- MoTiV2 (No. 216): DFT (PBEsol) theoretical bandgap energy 0.00 eV
- C5Hf4Ti, (100)-oriented film, about 7 Å thick ({310} on the underlying cubic axes), with Ge for the outermost C: HSE06 hybrid DFT theoretical bandgap energy 0.00 eV